DFT results

| formula | case | theory | remark | activation energy of the reverse reaction from the separately adsorbed products [eV] |
|---|---|---|---|---|
| CH₃CH₂I* → CH₂CH₂I* + H* on Rh(111) precovered with 3.0 CH₂CHCH₂/nm² | lateral cell area: 1.01 nm² | RPBE//rev-vdW-DF2 | the layer rearranges into a higher form than its reference, and a lower one may exist; an adsorbed state may be short-lived | 0.57 |